Relaxed structures from a DFT study of an O vacancy near the interface of HfO2/SiO2 on Si(001) (model 2)

They can include metastable forms and reference structures, such as a clean host or a free molecule. Learned potentials proposed many of the starting structures, and made any amorphous part.

A periodic cell (H8Hf66O259Si244, charge +1, net moment 1 μB), relaxed in HSE06:
577
Lattice="10.8885 10.8885 0 -10.8885 10.8885 0 -0.2638 -0.329 39.0348" pbc="T T T"
O -2.935 7.981 0.205
O 7.987 7.997 0.218
O 2.733 8.066 0.311
O 2.744 18.953 0.285
O -8.179 13.474 0.394
O 2.682 13.459 0.356
Si 1.636 6.9 0.641
Si -1.874 9.174 0.574
Si 9.072 9.172 0.575
Si 7.47 12.537 0.628
Si 1.665 17.776 0.643
Si -4.044 6.875 0.684
Si 6.861 6.913 0.706
Si -3.529 12.52 0.664
Si -1.845 3.466 0.759
Si -7.034 9.177 0.766
Si 3.844 9.187 0.763
Si -9.245 12.297 0.756
Si 1.584 12.323 0.76
Si -1.908 14.327 0.754
Si 3.778 14.587 0.787
Si -7.131 14.623 0.872
Si -0.118 8.034 1.767
Si 5.512 13.391 1.821
Si -0.091 18.904 1.779
Si -2.839 5.247 1.921
Si -5.407 13.414 1.892
Si -2.852 16.135 1.927
Si -0.069 2.513 1.973
Si 8.126 10.757 2.038
Si -0.106 13.425 1.985
Si 2.608 5.322 2.118
Si -5.51 8.019 2.098
Si 5.377 8.045 2.106
Si -8.186 10.714 2.081
Si 2.679 10.731 2.055
Si -2.796 10.758 2.057
Si 2.652 16.182 2.077
Si -1.419 6.639 3.219
Si -1.412 17.518 3.219
Si 1.223 9.347 3.276
Si -6.771 12.085 3.339
Si 4.125 12.091 3.297
Si -4.178 14.812 3.342
Si 6.713 14.793 3.309
Si 1.235 20.223 3.289
Si 1.219 3.929 3.374
Si 4.033 6.636 3.425
Si -4.183 9.425 3.411
Si 6.72 9.444 3.402
Si -1.362 12.031 3.4
Si 9.546 12.028 3.394
Si 1.228 14.829 3.354
Si 4.039 17.503 3.418
Si -2.768 7.996 4.644
Si 2.687 13.452 4.63
Si -2.765 18.887 4.635
Si -0.126 5.303 4.693
Si 2.606 8.014 4.674
Si -0.042 10.673 4.742
Si -2.781 13.438 4.672
Si 8.112 13.433 4.657
Si -8.208 13.452 4.655
Si -5.517 16.138 4.743
Si 5.384 16.12 4.729
Si -0.112 16.193 4.691
Si 2.617 18.885 4.676
Si -0.035 21.556 4.745
Si -5.526 10.743 4.783
Si 5.361 10.755 4.764
Si -1.459 3.917 6.044
Si -4.133 6.629 6.022
Si 1.27 6.639 6.037
Si -9.551 12.07 6.03
Si 1.342 12.074 6.017
Si -1.447 14.807 6.044
Si -4.132 17.529 6.023
Si 1.274 17.526 6.043
Si -1.433 9.33 6.066
Si -6.918 9.35 6.06
Si 3.971 9.363 6.051
Si -4.134 12.104 6.073
Si 6.754 12.107 6.062
Si -6.889 14.793 6.08
Si 4.001 14.788 6.068
Si -1.432 20.216 6.064
Si -0.056 2.543 7.364
Si -2.807 5.274 7.41
Si 2.628 5.284 7.405
Si -5.528 7.973 7.378
Si -0.074 7.975 7.422
Si 5.357 7.983 7.374
Si -8.247 10.714 7.431
Si -2.797 10.712 7.409
Si 2.642 10.72 7.425
Si 8.088 10.712 7.402
Si -5.501 13.448 7.429
Si -0.048 13.431 7.362
Si 5.388 13.448 7.424
Si -2.802 16.167 7.404
Si 2.634 16.166 7.402
Si -0.073 18.864 7.423
Si 1.276 3.908 8.747
Si -4.169 9.329 8.74
Si 6.718 9.333 8.739
Si -1.419 12.083 8.736
Si 9.463 12.082 8.735
Si 1.28 14.795 8.747
Si -1.444 6.619 8.766
Si 3.997 6.639 8.765
Si 1.276 9.347 8.774
Si -6.863 12.068 8.754
Si 4.026 12.07 8.752
Si -4.149 14.823 8.787
Si 6.735 14.819 8.79
Si -1.442 17.507 8.765
Si 3.997 17.522 8.768
Si 1.274 20.234 8.779
Si -0.102 5.247 10.112
Si -2.812 7.975 10.115
Si 2.642 8 10.148
Si -5.521 10.688 10.094
Si -0.126 10.682 10.106
Si 5.366 10.689 10.094
Si -8.225 13.442 10.08
Si 2.665 13.442 10.084
Si -2.742 13.468 10.119
Si 8.142 13.464 10.121
Si -0.099 16.134 10.112
Si -5.534 16.17 10.134
Si 5.353 16.167 10.139
Si -2.812 18.863 10.112
Si 2.642 18.886 10.148
Si -0.13 21.57 10.106
Si -9.623 12.066 11.359
Si -4.121 12.055 11.378
Si 1.267 12.065 11.362
Si 6.765 12.051 11.382
Si -4.162 6.63 11.494
Si 1.231 6.616 11.453
Si -1.49 9.331 11.505
Si -6.868 9.365 11.504
Si 4.021 9.366 11.506
Si -6.874 14.779 11.478
Si 4.013 14.778 11.483
Si -4.16 17.519 11.492
Si 1.233 17.502 11.455
Si -1.491 20.218 11.504
Si -1.414 3.931 11.558
Si -1.411 14.819 11.56
Si 0.02 2.501 12.806
Si 2.6 5.26 12.781
Si -2.856 10.736 12.833
Si 8.029 10.729 12.836
Si -8.307 10.762 12.755
Si 2.58 10.76 12.758
Si -5.443 13.375 12.752
Si 0.02 13.388 12.81
Si 5.443 13.37 12.754
Si 2.6 16.149 12.788
Si -2.846 5.283 12.916
Si -0.151 7.932 12.853
Si -5.474 8.02 12.868
Si 5.42 8.021 12.867
Si -2.844 16.173 12.916
Si -0.149 18.821 12.851
Si 4.002 6.609 14.084
Si 1.253 9.346 14.087
Si -6.922 12.13 14.073
Si -1.4 12.056 14.115
Si 3.967 12.123 14.078
Si 9.488 12.054 14.108
Si 3.999 17.499 14.094
Si 1.255 20.238 14.085
Si 1.372 3.834 14.22
Si -4.16 14.69 14.228
Si 1.374 14.72 14.224
Si 6.724 14.688 14.225
Si -1.553 6.676 14.343
Si -4.23 9.472 14.302
Si 6.661 9.464 14.315
Si -1.548 17.566 14.342
Si -5.932 15.768 15.304
Si 4.956 15.765 15.307
Si -0.366 4.909 15.359
Si 2.8 8.15 15.354
Si -8.088 8.16 15.361
Si -0.248 10.517 15.436
Si -7.503 13.989 15.41
Si 3.387 13.985 15.411
Si -0.358 15.803 15.361
Si -0.244 21.411 15.431
Si -2.521 2.64 15.528
Si -6.019 10.528 15.521
Si 4.866 10.519 15.526
Si -2.514 13.537 15.538
Si -2.62 8.448 15.676
Si 8.281 8.444 15.687
O -1.476 3.837 15.893
O -7.021 9.285 15.887
O 3.864 9.275 15.889
O -1.468 14.734 15.901
O -1.37 9.45 16.007
O -1.362 20.342 16.007
O 2.08 7.442 16.631
H 0.4 11.147 16.62
H -10.484 11.157 16.612
H 5.261 5.231 16.721
O 0.41 5.33 16.705
H 5.264 16.112 16.724
O 0.424 16.24 16.699
O 2.08 18.363 16.652
O -2.852 12.776 16.944
O 8.027 12.76 16.928
O -5.841 11.271 16.972
O 5.041 11.259 16.98
O -7.111 13.579 16.983
O 3.779 13.574 16.983
O -3.351 8.306 17.16
O 7.574 8.292 17.182
Si 1.169 6.458 17.504
Si 1.165 17.371 17.511
Si -6.26 12.548 17.888
Si 4.627 12.542 17.89
O 0.012 7.349 18.192
O -0.008 18.251 18.194
Si -3.307 12.325 18.43
Si 7.584 12.315 18.42
O 2.097 5.598 18.523
O -3.342 10.687 18.499
O 7.576 10.676 18.503
O 2.087 16.514 18.539
Si -3.342 9.077 18.589
Si 7.555 9.068 18.608
O -4.829 12.928 18.594
O 6.061 12.914 18.592
O -6.991 7.367 19.098
O 3.893 7.359 19.056
O -7.324 12.333 19.124
O 3.565 12.338 19.129
O -2.037 8.564 19.413
O -6.771 9.908 19.395
O 4.056 9.897 19.382
O -2.274 1.997 19.536
O -4.586 8.51 19.502
O 6.277 8.542 19.488
O -2.057 19.415 19.48
Si -0.576 7.878 19.579
O -2.273 12.883 19.556
Si -0.568 18.757 19.601
Si 3.039 6.14 19.697
Si 3.04 17.027 19.714
Si 4.704 8.503 19.849
Si -6.158 8.504 19.878
Si -7.296 11.176 20.215
Si 3.598 11.18 20.219
O 4.122 5.106 20.262
O 0.518 8.766 20.298
O 4.112 15.976 20.269
O 0.537 19.633 20.318
O -0.967 6.569 20.526
O -0.456 3.745 20.571
O -0.444 14.633 20.606
O -0.925 17.446 20.552
O -4.154 16.685 20.727
Si -1.279 2.342 20.794
O -4.182 5.751 20.76
Si -1.271 13.231 20.811
O 1.979 6.552 20.886
O -8.706 10.726 20.929
O 2.003 17.424 20.925
O -0.206 1.087 20.984
O 2.202 10.758 20.979
O -0.181 11.995 20.993
Si 5.359 15.941 21.294
Si -5.496 15.968 21.257
O -6.67 8.345 21.432
O 4.196 8.32 21.399
O 4.587 11.522 21.433
O -6.366 11.534 21.473
Hf -2.692 6.691 21.63
O -5.277 14.429 21.646
Hf -2.662 17.591 21.631
Hf 1.916 8.485 21.695
O -3.965 10.44 21.736
O 5.522 14.399 21.706
Hf 1.945 19.354 21.718
Hf 0.178 5.218 21.792
O 6.981 10.465 21.842
Hf 0.197 16.088 21.836
Si -9.916 11.376 21.899
Si 0.982 11.411 21.938
O -2.147 2.382 22.175
O -1.859 8.638 22.233
O -2.128 13.259 22.199
O -1.832 19.535 22.333
Si 5.612 11.048 22.547
Si -5.261 11.084 22.515
O -4.124 7.911 22.635
O 6.762 7.896 22.599
O -1.772 5.431 22.744
Si -3.273 9.322 22.688
O -10.224 9.97 22.704
O 0.64 9.99 22.698
O -1.756 16.315 22.745
O -5.861 5.703 22.81
O 5.046 5.7 22.78
Si 7.618 9.287 22.757
O -9.281 12.436 22.893
O 0.506 7.332 22.956
O 1.587 12.454 22.967
O 0.561 18.191 22.986
O -0.08 3.722 23.075
O 1.973 4.999 23.092
O -0.067 14.608 23.139
O 1.996 15.858 23.153
O -8.001 8.134 23.534
O 2.856 8.137 23.497
O -4.873 12.35 23.456
O 5.943 12.313 23.528
Hf -6.008 7.68 23.638
Hf 4.864 7.702 23.592
O 5.227 9.88 23.62
Hf -5.488 14.425 23.579
Hf 5.331 14.407 23.638
O -5.559 9.955 23.679
Hf -1.837 3.271 23.908
Hf -1.826 14.143 23.936
Hf -0.589 8.831 23.973
Hf -0.486 19.664 24.04
Hf 1.561 3.157 24.064
O -2.866 9.992 24.104
O 7.875 9.858 24.25
O -7.243 13.735 24.238
Hf 1.554 14.054 24.182
O -3.752 3.931 24.284
O -3.702 14.829 24.303
Hf 1.912 6.524 24.432
O 3.617 13.705 24.377
Hf 1.943 17.393 24.488
O -1.992 7.688 24.953
O -1.927 18.517 24.954
O -0.188 2.369 25.176
O 3.756 6.55 25.193
O 6.107 7.465 25.245
Hf -4.295 11.224 25.228
O 3.801 17.395 25.192
O 0.585 5.22 25.323
O -4.787 7.504 25.311
Hf 6.627 11.287 25.288
O -2.691 12.693 25.295
O 8.22 12.71 25.279
O -0.204 13.247 25.271
O -0.068 10.228 25.39
O 0.637 16.048 25.4
O 0.001 21.064 25.447
O 0.6 7.813 25.585
O 0.642 18.643 25.629
O -5.664 15.265 25.785
O -1.833 4.446 25.898
O 5.179 15.242 25.913
O -1.83 15.292 25.959
O 1.984 3.31 26.07
Hf -0.979 6.31 26.075
O -5.123 12.833 26.091
Hf -0.937 17.155 26.134
O 5.779 12.832 26.235
O 1.962 14.149 26.212
Hf -1.108 0.792 26.322
Hf 7.535 8.54 26.331
Hf -1.172 11.677 26.328
Hf -6.999 13.675 26.321
Hf -3.755 3.584 26.409
Hf -3.408 8.529 26.446
O 5.651 10.003 26.424
Hf -3.767 14.388 26.412
O -5.263 10.024 26.468
Hf 3.863 13.624 26.483
O -2.757 10.449 26.576
O 8.174 10.483 26.604
Hf 5.163 6.288 26.719
Hf -5.737 6.281 26.787
Hf 0.165 3.68 26.956
Hf 1.028 9.354 27.039
Hf 0.138 14.508 27.076
O -7.822 8.8 27.207
Hf -9.733 9.367 27.196
O 2.94 8.969 27.302
O 3.279 11.849 27.281
O -7.539 11.949 27.267
O -4.046 5.235 27.525
O -1.894 7.572 27.458
O -1.91 18.42 27.451
O -4.101 16.015 27.551
O -1.164 2.294 27.679
O -0.194 5.547 27.812
O 6.338 7.739 27.765
O -1.294 13.125 27.788
O 0.072 0.037 27.892
O -4.583 7.772 27.894
O -0.046 10.864 27.913
O -0.263 16.343 27.905
Hf -6.484 10.191 28.147
Hf 4.491 10.209 28.12
O -7.005 14.584 28.14
O 3.779 6.378 28.215
O 7.268 13.698 28.311
O 3.812 17.074 28.264
O 1.081 2.708 28.449
O -3.824 13.522 28.433
O 3.747 14.331 28.382
O 0.723 8.051 28.504
O 0.732 18.801 28.5
O 0.998 13.473 28.575
O 6.498 10.161 29.023
O -4.523 10.245 29.121
Hf -7.975 13.042 29.103
Hf -0.942 7.001 29.245
O -8.608 9.941 29.183
Hf 2.803 12.637 29.226
Hf 2.685 7.928 29.317
Hf -0.992 17.936 29.288
Hf 2.695 18.588 29.296
O 2.489 10.288 29.435
O 4.672 11.821 29.369
Hf -0.296 1.395 29.481
Hf -3.717 4.487 29.528
O -6.405 11.807 29.475
Hf -3.815 15.352 29.507
O -6.45 8.618 29.624
O 4.512 8.68 29.58
Hf -0.486 12.213 29.552
Hf 6.662 12.169 29.573
O -1.944 5.313 29.711
O 8.685 11.667 29.694
Hf 6.466 8.206 29.781
Hf -4.464 12.128 29.837
O -2.097 16.281 29.83
Hf 4.063 5.036 29.854
O 5.956 6.109 29.946
Hf -4.568 8.068 29.929
O -4.979 6.008 29.972
Hf 4.079 15.597 30.014
O -2.283 19.337 30.047
O -2.391 8.26 30.111
O 5.668 14.092 30.247
O -5.459 14.276 30.243
O -2.479 11.689 30.319
O 2.665 3.674 30.482
O -9.216 12.201 30.465
O 2.67 16.895 30.516
O 2.775 6.313 30.578
O 1.352 12.172 30.59
O -0.33 10.363 30.682
O 2.844 14.108 30.842
O -0.27 21.427 30.838
O -0.17 6.407 30.994
O -0.19 17.294 31.013
O -0.289 2.821 31.061
O 1.688 8.336 31.116
O -0.49 13.739 31.093
Hf -9.131 10.255 31.191
O 1.883 19.15 31.176
Hf -2.151 9.97 31.316
Hf 1.705 10.271 31.333
Hf 8.615 10.318 31.257
O -3.023 3.787 31.361
O -3.248 14.609 31.421
O 7.014 11.986 31.516
Hf -1.129 4.629 31.563
O 6.837 9.19 31.649
Hf -1.251 15.595 31.612
O -4.139 9.307 31.679
O -7.238 10.535 31.846
Hf 1.631 2.822 32.02
O 4.82 5.079 32.145
O -5.066 12.087 32.081
Hf 1.331 13.638 32.075
O 4.918 15.583 32.105
O 3.443 10.343 32.215
Hf 1.503 6.601 32.276
Hf 6.162 13.752 32.301
Hf -5.068 14.206 32.323
Hf 1.548 17.424 32.267
O -5.353 7.317 32.368
O -7.16 13.293 32.4
O 0.884 4.621 32.497
O 0.741 15.485 32.509
Si -6.629 11.758 32.656
O 5.251 7.664 32.752
O 4.628 12.59 32.841
O -9.467 11.629 32.934
O 1.17 11.642 32.992
Si -6.095 5.994 33.076
Si -4.729 8.67 33.084
Si 6.234 8.879 33.138
O 8.914 10.38 33.225
O -1.807 5.262 33.291
Si 4.63 6.263 33.274
O -1.953 10.231 33.264
O -1.979 16.224 33.304
O 3.252 17.218 33.299
Si 4.254 11.123 33.356
O 3.07 6.434 33.5
O 0.474 7.66 33.597
O 0.547 18.388 33.642
O 5.491 10.164 33.783
O -3.512 8.417 34.144
O 7.453 8.477 34.135
O -7.187 11.573 34.231
O 6.546 14.22 34.163
O -4.671 14.276 34.226
O 1.745 2.67 34.402
O -5.199 5.806 34.396
Si -8.787 11.903 34.386
O 1.56 13.543 34.427
O 5.548 5.893 34.545
Si 1.721 11.858 34.507
Si 8.597 9.569 34.593
O 3.229 11.343 34.638
Si -2.356 9.485 34.654
Si -1.586 5.06 34.864
Si -1.721 16.032 34.879
O -0.736 14.732 35.038
O -0.613 3.758 35.061
Si 0.007 7.622 35.127
Si 0 18.509 35.135
Si -4.471 4.569 35.166
O -0.923 19.833 35.215
O -1.036 8.85 35.336
Si -4.632 15.509 35.252
O -0.834 6.307 35.525
O -0.974 17.281 35.547
Si 0.902 3.542 35.559
Si 0.757 14.479 35.576
O -2.978 4.926 35.666
O -9.507 11.253 35.675
O 0.807 11.294 35.691
O -3.102 15.807 35.668
O 1.667 4.911 35.829
O -3.037 10.375 35.835
O 7.943 10.384 35.839
O 1.591 15.811 35.8
O 1.309 7.549 36.115
O 1.278 18.416 36.156
O 5.473 15.222 36.447
O -5.498 15.224 36.563
Si 1.909 6.196 36.798
Si 1.91 17.062 36.801
O -1.047 0.852 36.864
Si 0.547 1.013 36.94
O 0.89 2.597 36.862
O 0.687 13.562 36.897
O 3.517 6.263 37.021
Si 0.22 12.012 37.035
O 3.527 17.08 36.959
O -1.378 11.935 37.062
Si 8.548 10.842 37.265
Si -2.563 10.856 37.313
Si 4.684 16.089 37.549
Si 4.647 5.271 37.639
O -3.77 11.576 38.136
O 7.404 11.661 38.093
O 1.112 5.918 38.194
O -1.921 9.64 38.188
O 9.094 9.615 38.193
O 1.142 16.767 38.206
O -9.858 11.285 38.341
H -1.727 3.484 38.398
O -5.13 6.058 38.397
O 5.77 6.127 38.414
O 0.827 11.356 38.364
H -1.795 14.375 38.401
O 3.963 14.981 38.451
O 3.933 4.202 38.58
H -6.674 9.445 38.592
H 4.198 9.438 38.577
